DFT results

Task: estimate the DFT-PBEsol result for InAl2As3 (space group Imm2).
Answer: orientationally averaged effective hole mass (harmonic average) 0.173 m₀

Q: What does HISS give for CuK2C2O6 (space group Fdd2) (remark: doubtful)?
A: The orientationally averaged effective hole mass (harmonic average) is 5.163 m₀.

Task: estimate the mBJ result for ZrGeO4 (space group I41/a) (+4.5% shear strain between [100] and [001]) (remark: doubtful).
Answer: orientationally averaged effective hole mass (harmonic average) 1.688 m₀

Q: What does DFT-r2SCAN give for Tl6OSe2 (space group P-3m1)?
A: The orientationally averaged effective hole mass (harmonic average) is 0.578 m₀.

Task: estimate the vdW-DF-cx result for GaAlS2Se (space group Cmc21) (+0.8% biaxial strain parallel to (010)).
Answer: orientationally averaged effective hole mass (harmonic average) 0.835 m₀

Task: estimate the HLE17 result for H2Ca2O3 (space group P-3m1) (remark: doubtful).
Answer: orientationally averaged effective hole mass (harmonic average) 2.000 m₀

Task: estimate the DFT-PBEsol result for GaTaO4 (space group Immm).
Answer: orientationally averaged effective hole mass (harmonic average) 2.162 m₀, shear modulus (VRH average) 92.06 GPa, E_VRH 241.5 GPa, highest Γ-point phonon frequency of the simulation cell 863.9 1/cm, energy per atom referenced to the Cmmm atomic arrangement 33.50 meV atom⁻¹ and ν (Hill average) 0.312

Task: estimate the r2SCAN+D3(BJ) result for C4O2Se4 (space group P21/c).
Answer: orientationally averaged effective hole mass (harmonic average) 3.105 m₀

Task: estimate the DFT-HSE06 result for HgCdMg4S6 (space group P1) (remark: doubtful).
Answer: orientationally averaged effective hole mass (harmonic average) 0.615 m₀

Task: estimate the DFT-r2SCAN result for CsB3S5 (space group P1) (+3% [100] uniaxial strain).
Answer: orientationally averaged effective hole mass (harmonic average) 2.190 m₀, energy relative to the unstrained structure 3.525 meV atom⁻¹ and uniaxial stress (+ tensile, − compressive) 1.624 GPa

Task: estimate the DFT-r2SCAN result for Bi2FeF8 (space group C2/m) (remark: doubtful).
Answer: orientationally averaged effective hole mass (harmonic average) 6.873 m₀

Task: estimate the DFT-r2SCAN result for H8Mn3P2O12 (space group P21/c) (remark: not the ground state; doubtful).
Answer: orientationally averaged effective hole mass (harmonic average) 5.883 m₀

Task: estimate the DFT-r2SCAN result for calcium selenite (CaSeO3) (space group P21/c) (-1.5% biaxial strain parallel to (010)).
Answer: orientationally averaged effective hole mass (harmonic average) 3.747 m₀, energy relative to the unstrained structure 3.162 meV atom⁻¹ and mean in-plane normal stress in the tension-positive convention -2.090 GPa

Task: estimate the r2SCAN-L result for tetragonal yttrium niobate (+2% biaxial strain parallel to (001)) (remark: doubtful).
Answer: orientationally averaged effective hole mass (harmonic average) 2.261 m₀

Task: estimate the DFT-PBEsol result for Al4GaAs2Sb3 (space group I-4m2) (-0.5% biaxial strain parallel to (001)).
Answer: orientationally averaged effective hole mass (harmonic average) 0.164 m₀, energy relative to the unstrained structure 0.387 meV atom⁻¹ and mean in-plane normal stress in the tension-positive convention -0.449 GPa

Q: What does DFT-PBEsol give for InHF2 (space group P63/mmc)?
A: The orientationally averaged effective hole mass (harmonic average) is 2.227 m₀, the shear modulus (VRH average) is 2.56 GPa, the E_VRH is 7.41 GPa, the C11 is 26.57 GPa and the C12 is 21.42 GPa.

Q: What does DFT-r2SCAN give for TlCs2Br3 (space group Immm) (remark: doubtful)?
A: The orientationally averaged effective hole mass (harmonic average) is 1.426 m₀.

Task: estimate the DFT-r2SCAN result for Pb3O4 (space group P42/mbc) (-2% biaxial strain in the (100) plane) (remark: doubtful).
Answer: orientationally averaged effective hole mass (harmonic average) 1.209 m₀

Q: What does DFT-r2SCAN give for BiNa2LaS4 (space group P2/m)?
A: The orientationally averaged effective hole mass (harmonic average) is 0.587 m₀.

Q: What does rVV10 give for InSeS (space group C2/m)?
A: The orientationally averaged effective hole mass (harmonic average) is 0.411 m₀, the shear modulus (VRH average) is 21.30 GPa, the E_VRH is 55.15 GPa and the ν (Hill average) is 0.294.

Q: What does DFT-r2SCAN give for Mg4ZnSe2Te3 (space group C2/m) (remark: doubtful)?
A: The orientationally averaged effective hole mass (harmonic average) is 0.550 m₀.

Task: estimate the DFT-r2SCAN result for Ga6AlAs7 (space group R3m).
Answer: orientationally averaged effective hole mass (harmonic average) 0.138 m₀

Task: estimate the SCAN result for TiCu2BaS4 (space group I222) (under 4.5 GPa pressure).
Answer: orientationally averaged effective hole mass (harmonic average) 0.377 m₀

Q: What does vdW-DF3-opt1 give for ordered OsAl1.5Ga0.5 (space group C2)?
A: The orientationally averaged effective hole mass (harmonic average) is 0.184 m₀.